Computed values

| crystal | symmetry | system | functional | remark | result |
|---|---|---|---|---|---|
| non-crystalline InGaZnO4 formed by cooling at 3 kelvin per picosecond | - | O atom (bonded to 3 In and 1 Ga; 3.05 Å from the defect) at an O vacancy (charge 0; the missing O was bonded to 1 In, 1 Ga and 2 Zn; nearest metals Zn at 1.7 Å, Ga at 1.8 Å, Zn at 2.3 Å, In at 2.4 Å and Zn at 2.9 Å) | r2SCAN meta-GGA | such values missed their lab check; a learned potential made the glass | ¹⁷O quadrupolar coupling constant C_Q -1.88 MHz; EFG asymmetry parameter η 0.48 |
| beta-gallium(III) oxide | C2/m | Mn substitutional on Ga, charge 0, spin 2, on the Ga site with 6 O at a mean 2.00 Å, about C1 symmetry, nucleus: Ga with 4 O at 1.83 to 1.87 Å, 3.31 Å from the atom with the most spin | HSE06 hybrid DFT | the isotropic part lacks core polarization | A_iso(⁶⁹Ga) 8.96 MHz; b(⁶⁹Ga) (axial hf term, A∥ = a + 2b) 0.71 MHz |
| amorphous SiO2 with 4.1 OH per nm² | - | etch step (*O)2Si(OH)2 + H2O(g) → (*O)Si(OH)3 + *OH (H2O breaking the Si-O back bond, with a neighbouring group of the surface as the proton's relay; once the site has reacted with 1 H2O), at the Si that starts bonded to O at 1.62, O at 1.63, O at 1.63 and O at 1.64 Å, whose 1.64 Å bond breaks, 1.45 nm² cell | r2SCAN+rVV10 | this method missed its lab check on barriers; one patch of a glass that a learned potential made; one site of one small amorphous model; the surface is metastable, as it has a lower form | forward barrier from the adsorbed state 2.28 eV; relative TS energy (separated reactants = 0) 1.49 eV; ΔE‡_rev 1.74 eV |
| the gas-phase reaction SnMe3(O2CH) → SnHMe3 + CO2 | - | - | CCSD(T)//PBE0-D3(BJ) | not checked against measurements | ΔH‡_298K for a single step 171.1 kJ mol⁻¹ |
| H-terminated Si0.5Ge0.5(100)-(2×1) (one H per dimer atom) after addition of 0.8 HF per nm² | - | recoil ejection of H from the surface, single trajectory, topmost H bonded to 1 surface Ge atom and given 3.333 eV of kinetic energy along the outward normal, 1.22 nm² supercell, T = 0 K | r2SCAN molecular dynamics | - | peak pull-back force F_max(H) 2.69 eV/Å; height of the H atom above its initial position when the force peaks 0.53 Å; θ_exit (from the surface normal, as the H comes clear) 27 °; lateral KE of the ejected H as it comes clear 0.05 eV; total kinetic energy of the slab atoms at the moment the H comes clear 0.02 eV; max. displacement in the slab as the H gets clear 0.03 Å |
| cation-codoped polar orthorhombic HfO2 containing Lu (6.25% of cation sites) and Nb (6.25% of cation sites) | - | stress-free, single Hf28Lu2Nb2O64 special quasirandom structure, lowest-barrier path found without constraints for polarization reversal in 32 formula units | r2SCAN+rVV10 | - | transition-state cell volume normalised by the number of cation sites 32.94 Å3; calculated energy gap (at the transition state) 3.52 eV |
| gas-phase ion-pair formation e⁻ + B(allyl)Me2 → BMe2⁺ + allyl⁻ + e⁻ | - | - | B2GP-PLYP-D3(BJ)//ωB97X-D3(BJ) | not checked against measurements | thermodynamic threshold (T = 0 K) 9.20 eV |
| Ir(111), with a quarter layer of O in fcc hollows (2×2) | - | Al atom (bonded to O and 2 C, and to O of the surface) of intact adsorbed AlMe2(OiPr), coverage 0.98 per nm² | RPBE ΔSCF on r2SCAN+rVV10 geometries | its lab check passed, but had no case like this; its calibration, in a metal, may not carry over; at best metastable, as a reacted form is lower | Al 2p3/2 core-electron binding energy (CEBE) from E_F on a scale anchored to one measured line 72.46 eV |
| wurtzite Al0.75Sc0.25N with La on 8.33% of the cation sites | - | (0001) film at -3% biaxial strain, one quasi-random Al32Sc12La4N48 cell | r2SCAN+rVV10 | - | average AIM (Bader) charge of Al 2.49 e; average AIM (Bader) charge of La 1.77 e; average AIM (Bader) charge of Sc 1.86 e; average AIM (Bader) charge of N -2.27 e |
| N(CH3)4⁺-assisted Si–O cleavage by aqueous OH⁻ in the Si(OSiH3)2F-OSiH3 model of SiO2 | - | microsolvated by 3 additional H2O, c(preassociated etchant) = 1 mol/L, associative path | r2SCAN-D4/SMD//B3LYP-D4 | this method missed its lab check; the change with temperature is unreliable | lg(k/s⁻¹) per bond from Eyring theory at 80 °C and c(preassociated etchant) = 1 mol/L 5.3 |
| copper | Fm-3m | B step (close-packed, with a triangular microfacet) on the (111) surface, obtained from the unreconstructed stepped (331) surface with single-layer steps and 5.1 Å terraces | RPBE on rescaled PBEsol geometries | the same calculation in r2SCAN+rVV10 missed its lab check | step energy per repeat unit along the edge 234 meV; step energy per unit length 89.9 meV/Å |
| aqueous cleavage of the Si-O bond of SiF3-OSiH3 (a cluster model of SiO2) by water (helped by NH4⁺) | - | extra explicit waters: 3, etchant: 1 M, mechanism: associative | ωB97M-V/C-PCM//B3LYP-D4 | this method missed its lab check | relative Gibbs energy of the pre-reactive complex (25 °C, separated reactants as zero) 33.5 kJ mol⁻¹; Gibbs free energy of the first transition state (Si-O bond formation) relative to the separated reactants at 25 °C 37.9 kJ mol⁻¹; G(first intermediate, adduct) − G(separated reactants) at 25 °C 25.5 kJ mol⁻¹; ΔG‡(TS2, H transfer) measured from the separated reactants at 25 °C 35.0 kJ mol⁻¹; relative Gibbs energy of the adduct INT2 (25 °C, separated reactants as zero) 36.9 kJ mol⁻¹; Gibbs free energy change at 25 °C from the isolated reactants to the third transition state (transfer of hydrogen) 52.3 kJ mol⁻¹ |
| organosilicate glass (SiCOH) with one methyl group to each Si (modelled as Si22C22O33H66) | - | one H2 molecule, at one cell's lowest site, centred 2.46 Å from the nearest atom of the undisturbed glass, closest contact H to H 2.63 Å, at rest | r2SCAN+rVV10 | the glass is a bond-switching model | highest harmonic eigenfrequency of the guest with the glass immobilised 4350 cm⁻¹; 2nd highest harmonic frequency of the guest (host atoms fixed) 310 cm⁻¹; rigid-host harmonic frequency ω of guest mode 3 (in descending order of frequency) 260 cm⁻¹; 4th highest harmonic frequency of the guest (host atoms fixed) 240 cm⁻¹; 5th highest harmonic frequency of the guest (host atoms fixed) 170 cm⁻¹ |
| Ru(EtCp)2 adsorbed on hydroxylated rutile SnO2(110), with 4.7 terminal OH and 4.7 bridging OH per nm² | - | adsorbed without dissociation, 0.78/nm² | r2SCAN+rVV10 | the gap nearly closes, so it's sensitive to the cell and method | E_def(surface) 0.03 eV; E_def(adsorbate) 0.07 eV; adsorbate-slab interaction energy, excluding deformation energies -0.93 eV; nonlocal dispersion contribution to the adsorption energy -0.64 eV |
| bare TiN(100) | - | F atom (bonded to B) of intact adsorbed BF3, coverage 0.86 per nm² | PBEsol ΔSCF on r2SCAN+rVV10 geometries | not checked against measurements | F 1s core-level shift (CLS) from F bound to B in gas-phase BF3 after conversion to the vacuum scale by adding the adsorbate-free surface's work function -5.08 eV |
| molybdenum monocarbide | P-6m2 | vacancy-mediated migration of Al, on the Mo sublattice, in a pair with one Mo vacancy | optB86b-vdW on r2SCAN geometries | not checked against measurements; activation energies built on it missed their lab check | barrier to migration parallel to the (001) plane 2.68 eV; upper bound on the barrier to 3D long-range migration, E_m 3.43 eV; highest saddle-point energy for solute jumps, relative to the most stable solute–vacancy pair 0.99 eV |